Ta2CrMg2O8 (P-1, #2); r²SCAN+U; magnetic moment per atom: 0.00 μ_B/atom
NaCu3TiSe4 (P-421m); HSE; theoretical smallest direct gap: 2.56 eV; mass density: 4.67 g/cc; energy above the lowest-energy combination of other phases: 30 meV/atom
(331) PdMgAs surface (F-43m, #216); GGA-PBEsol; surface energy per unit area: 0.99 J m-2
(111) Sc3C4 surface (P4/mmm, #123); r²SCAN; work function φ: 3.32 eV